DFT results

compound & symmetry & case & functional & result \\
\hline
Al$_{3}$PSb$_{2}$ & P3m1 & - & GGA-PBEsol & frequency of the lowest Γ-point optical mode (negative values denote imaginary frequencies) 44.84 1/cm; lattice thermal conductivity (κ$_{xx}$ + κ$_{yy}$ + κ$_{zz}$)/3 at room temperature 21.89 W/(m·K); in-plane (⊥ c) lattice thermal conductivity at room temperature 23.09 W/(m·K); κ$_{ph}$ ∥ c at room temperature 19.50 W/(m·K); directionally averaged lattice thermal conductivity at room temperature without isotope scattering 22.16 W/(m·K) \\
ordered LiBa$_{0.5}$Ca$_{0.5}$P & P$\bar{3}$m1 & - & HSE & frequency of the lowest Γ-point optical mode (negative values denote imaginary frequencies) 83.51 1/cm \\
Zr4P2Se3S & Pm & -2.25% uniaxial strain along [100] & r2SCAN+D3(BJ) & frequency of the lowest Γ-point optical mode (negative values denote imaginary frequencies) 90.64 1/cm \\
AsS$_{2}$ & C2/m & - & rVV10 & frequency of the lowest Γ-point optical mode (negative values denote imaginary frequencies) -114.7 1/cm \\